Calculated properties

With DFT (PBEsol), we obtain for BaSrHf2O6 (space group No. 123) (+3% biaxial strain in the (110) plane, other dimensions held) an average nearest-neighbor distance ⟨d_NN⟩ of 2.264 Å, a minimum distance from Ba to its nearest neighbors of 2.917 Å and a distance from Ba to its farthest first-shell neighbor of 3.022 Å.

Calculations on chromium dichloride (space group No. 34) (-2.4% biaxial strain in the (001) plane, other dimensions held) with DFT (PBEsol) yield an average nearest-neighbor distance ⟨d_NN⟩ of 2.336 Å, a minimum distance from Cl to its nearest neighbors of 2.336 Å and a distance from Cl to its farthest first-shell neighbor of 2.362 Å.

Calculations on HgZn3Se2Te2 (space group No. 25) (+1.5% uniaxial strain along [100], other dimensions held) with DFT (PBEsol) yield an average nearest-neighbor distance ⟨d_NN⟩ of 2.552 Å, a minimum distance from Zn to its nearest neighbors of 2.498 Å and a distance from Zn to its farthest first-shell neighbor of 2.625 Å.

Calculations on EuZnSi (space group No. 71) (+1.6% biaxial strain in the (100) plane, other dimensions held) with DFT (PBEsol) yield an average nearest-neighbor distance ⟨d_NN⟩ of 2.669 Å, a minimum distance from Eu to its nearest neighbors of 3.179 Å and a distance from Eu to its farthest first-shell neighbor of 3.229 Å.

Calculations on Sr3Zr2O7 (space group I4/mmm) (on the lattice of Sr3Ti2O7) with DFT (PBEsol) yield an average nearest-neighbor distance ⟨d_NN⟩ of 2.093 Å and an average distance from the Zr site to its 6 nearest neighbors of 1.980 Å.

With DFT (PBE), we obtain for Au2CuGe3 (space group No. 164) (on the lattice of Au2CuSn3) an average nearest-neighbor distance ⟨d_NN⟩ of 2.757 Å and an average distance from the Ge site to its 6 nearest neighbors of 2.855 Å.

With DFT (PBE), we obtain for Pb2TeS (space group R-3m) (+3% biaxial strain in the (0001) plane, other dimensions held) an average nearest-neighbor distance ⟨d_NN⟩ of 3.154 Å, a minimum distance from S to its nearest neighbors of 3.102 Å and a distance from S to its farthest first-shell neighbor of 3.102 Å.

With DFT (PBEsol), we obtain for zinc telluride (space group No. 63) (on the lattice of FeTe) an average nearest-neighbor distance ⟨d_NN⟩ of 2.573 Å and an average distance from the Zn site to its 8 nearest neighbors of 2.587 Å.